{"compound": "GaAlNP", "space_group": "Pmn2₁, no. 31", "system": "neutral aluminum interstitial (Alᵢ), 32-atom cell, from the pure elements", "method": "r2SCAN meta-GGA", "remark": "doubtful: it includes the strain energy of another functional's geometry", "formation energy [eV]": 3.08}
{"compound": "SnGe₃", "space_group": "Pmm2, no. 25", "system": "neutral vacant germanium site (Vac_Ge) (next to 2 Ge and 2 Sn), 32-atom cell, Sn-rich", "method": "GGA-PBEsol", "formation energy [eV]": 1.22}